Calculated properties

wurtzite-type GaN with gadolinium substituted on 33.3% of the cation sites, (0001) film at +3% biaxial strain, one quasi-random Ga32Gd16N48 cell, uniform polarization reversal through the layered hexagonal structure by DFT (PBEsol) (remark: the same calculation in r2SCAN+rVV10 missed its lab check; real films switch at far lower fields) -> E_c,int from the path's maximum slope, forward direction 21.3 MV/cm, E_c,int from the path's maximum slope, backward direction 21.5 MV/cm
ZrO2 in the polar orthorhombic phase (space group Pca2_1, No. 29) with uncompensated V_O on 3.12% of O sites, (111) film at -2% biaxial strain, Zr32O62 cell, uniform polarization reversal with oxygen crossing the cation planes, through Pbcm by DFT (r2SCAN) (remark: the same calculation in r2SCAN+rVV10 missed its lab check; real films switch at far lower fields) -> E_c,int from the path's maximum slope, forward direction 12.1 MV/cm, E_c,int from the path's maximum slope, backward direction 12.4 MV/cm
wurtzite-structure AlN containing 16.7 at.% magnesium and 16.7 at.% hafnium relative to total cations, (0001) film at +2% biaxial strain, one quasi-random Al32Mg8Hf8N48 cell, uniform polarization reversal through the layered hexagonal structure by DFT (LDA) (remark: the same calculation in r2SCAN+rVV10 missed its lab check; real films switch at far lower fields) -> E_c,int from the path's maximum slope, forward direction 12.7 MV/cm, E_c,int from the path's maximum slope, backward direction 12.1 MV/cm
polar orthorhombic (Pca21) ZrO2 with Zn on 3.12% of the cation sites and compensating vacancies on 1.56% of the O sites, (111) film at -2% biaxial strain, one quasi-random Zr31ZnO63 cell, uniform polarization reversal with the polar and spacer layers swapping roles by r²SCAN+rVV10 (remark: this method missed its lab check; real films switch at far lower fields) -> E_c,int from the path's maximum slope, forward direction 7.8 MV/cm, E_c,int from the path's maximum slope, backward direction 5.0 MV/cm
polar orthorhombic ZrO2 (space group Pca2_1) with 6.25% of the cations replaced by Mg and 6.25% by Mo, stress-free, one quasi-random Zr28Mg2Mo2O64 cell, uniform polarization reversal with the polar and spacer layers swapping roles by r²SCAN+rVV10 (remark: this method missed its lab check; another path to the same state is lower; real films switch at far lower fields) -> E_c,int from the path's maximum slope, forward direction 11.4 MV/cm, E_c,int from the path's maximum slope, backward direction 8.1 MV/cm
polar orthorhombic (Pca21) HfO2 with Mg on 6.25% of the cation sites and compensating vacancies on 3.12% of the O sites, (001) film at -2% biaxial strain, one quasi-random Hf30Mg2O62 cell, uniform polarization reversal through the tetragonal structure by r²SCAN+rVV10 (remark: this method missed its lab check; the tetragonal structure is distorted; real films switch at far lower fields) -> E_c,int from the path's maximum slope, forward direction 14.8 MV/cm, E_c,int from the path's maximum slope, backward direction 13.1 MV/cm
polar Pca2₁ phase of HfO2 with 3.12 cat.% Al and H on 1.56% of anion sites, stress-free, one quasi-random Hf31AlO63H cell, uniform polarization reversal through the tetragonal structure by r²SCAN+rVV10 (remark: this method missed its lab check; the tetragonal structure is distorted; real films switch at far lower fields) -> E_c,int from the path's maximum slope, forward direction 19.5 MV/cm, E_c,int from the path's maximum slope, backward direction 17.0 MV/cm
wurtzite-structure AlN containing 16.7 at.% calcium and 16.7 at.% zirconium relative to total cations, (0001) film at -1% biaxial strain, one quasi-random Al32Ca8Zr8N48 cell, uniform polarization reversal through the layered hexagonal structure by r²SCAN+rVV10 (remark: this method missed its lab check; real films switch at far lower fields) -> E_c,int from the path's maximum slope, forward direction 30.3 MV/cm, E_c,int from the path's maximum slope, backward direction 34.3 MV/cm
wurtzite-structure GaN containing 16.7 at.% beryllium and 16.7 at.% silicon relative to total cations, stress-free, one quasi-random Ga32Be8Si8N48 cell, uniform polarization reversal through the layered hexagonal structure by DFT (LDA) (remark: the same calculation in r2SCAN+rVV10 missed its lab check; real films switch at far lower fields) -> E_c,int from the path's maximum slope, forward direction 40.5 MV/cm, E_c,int from the path's maximum slope, backward direction 41.3 MV/cm
Ti-substituted Pca2₁ Hf0.75Zr0.25O2, 6.25% of cation sites, stress-free, one quasi-random Hf23Zr7Ti2O64 cell, uniform polarization reversal with the polar and spacer layers swapping roles by r²SCAN+rVV10 (remark: this method missed its lab check; another path to the same state is lower; real films switch at far lower fields) -> E_c,int from the path's maximum slope, forward direction 13.2 MV/cm, E_c,int from the path's maximum slope, backward direction 13.7 MV/cm
polar orthorhombic (Pca21) Hf0.25Zr0.75O2 with La on 6.25% of the cation sites and compensating vacancies on 1.56% of the O sites, stress-free, one quasi-random Zr23Hf7La2O63 cell, uniform polarization reversal with oxygen crossing the cation planes, through Pbcm by DFT (LDA) (remark: the same calculation in r2SCAN+rVV10 missed its lab check; real films switch at far lower fields) -> E_c,int from the path's maximum slope, forward direction 16.8 MV/cm, E_c,int from the path's maximum slope, backward direction 15.7 MV/cm
Pca2₁ HfO2:N (3.12% anion-site substitution, 1.56% of O sites vacant for charge compensation), (111) film at +2% biaxial strain, Hf32O61N2 cell, uniform polarization reversal with the polar and spacer layers swapping roles by DFT (r2SCAN) (remark: the same calculation in r2SCAN+rVV10 missed its lab check; another path to the same state is lower; real films switch at far lower fields) -> E_c,int from the path's maximum slope, forward direction 11.7 MV/cm, E_c,int from the path's maximum slope, backward direction 11.1 MV/cm
Ti-substituted Pca2₁ HfO2, 6.25% of cation sites, (001) film at +1% biaxial strain, one quasi-random Hf30Ti2O64 cell, uniform polarization reversal with the polar and spacer layers swapping roles by DFT (r2SCAN) (remark: the same calculation in r2SCAN+rVV10 missed its lab check; real films switch at far lower fields) -> E_c,int from the path's maximum slope, forward direction 27.1 MV/cm, E_c,int from the path's maximum slope, backward direction 26.1 MV/cm
polar orthorhombic HfO2 (space group Pca2_1) with 6.25% of the cations replaced by Mg and 12.5% by Ta, stress-free, one quasi-random Hf26Ta4Mg2O64 cell, uniform polarization reversal with oxygen crossing the cation planes, through Pbcm by DFT (r2SCAN) (remark: the same calculation in r2SCAN+rVV10 missed its lab check; real films switch at far lower fields) -> E_c,int from the path's maximum slope, forward direction 18.1 MV/cm, E_c,int from the path's maximum slope, backward direction 19.7 MV/cm
polar orthorhombic (Pca21) Hf0.5Zr0.5O2 with Er on 6.25% of the cation sites and compensating vacancies on 1.56% of the O sites, (001) film at -2% biaxial strain, one quasi-random Hf15Zr15Er2O63 cell, uniform polarization reversal with the polar and spacer layers swapping roles by r²SCAN+rVV10 (remark: this method missed its lab check; real films switch at far lower fields) -> E_c,int from the path's maximum slope, forward direction 10.8 MV/cm, E_c,int from the path's maximum slope, backward direction 8.7 MV/cm
wurtzite-structure GaN containing 4.17 at.% lithium and 4.17 at.% phosphorus relative to total cations, stress-free, one quasi-random Ga44Li2P2N48 cell, uniform polarization reversal through the layered hexagonal structure by DFT (PBEsol) (remark: the same calculation in r2SCAN+rVV10 missed its lab check; real films switch at far lower fields) -> E_c,int from the path's maximum slope, forward direction 37.2 MV/cm, E_c,int from the path's maximum slope, backward direction 39.5 MV/cm